Within rev-vdW-DF2//r²SCAN+rVV10, the etch step CH3F(g) → CH3 (on 1 Si) + F (on 1 Si) (CH3F breaking its C-F bond) on clean (11-20) surface of 4H-SiC (surface area of 1.07 nm² per cell) (remark: not checked against measurements) is found to have an E(lowest product found) − E(separated reactants) for the same dissociation (product bonding may differ from the equation) of -4.13 eV.
The etch step HF(g) → F (on 1 Si) + H (on 1 N), with the surface's N-Si parted (HF splitting its H-F bond, starting over Si and N) on bare (10-10) surface of β-Si3N4 (simulation cell of 1.32 nm²) was studied in HSE06-D3(BJ)//r²SCAN+rVV10 (remark: not checked against measurements; other bonds change too), where its E_product,min − E_reactants for the same dissociation, product bonding not necessarily as written equals -4.68 eV.